Calculations on the initial uptake of bis(cyclopentadienyl)dihydridomolybdenum after the inhibitor acetylacetone (enol) (100 Pa; a full layer wherever it stays) on clean molybdenum (110) versus OH-terminated amorphous SiO2 (4.1 OH/nm²) (partial pressure of the precursor: 10 Pa) with transition-state theory on rev-vdW-DF2//r²SCAN+rVV10 (no better than guessing on published processes) (remark: this method missed its lab check on sticking probabilities; first steps on ideal surfaces, not a film's selectivity; one patch of a glass that a learned potential made; the limits are for a further step that takes 1 s or no time; the slab has a lower form; this approach missed its lab check on selectivity; uptake on Mo(110) may be too high; uptake on SiO2 may be too high) yield a lower bound on the uptake rate on Mo(110) relative to that on SiO2 at 150 °C, as log10 of -37.6, a lower bound on the uptake rate on Mo(110) relative to that on SiO2 at 250 °C, as log10 of -30.6, a maximum log10 ratio of uptake rates, Mo(110) over SiO2, at 150 °C (upper bound) of -34.6 and a maximum log10 ratio of uptake rates, Mo(110) over SiO2, at 250 °C (upper bound) of -28.2.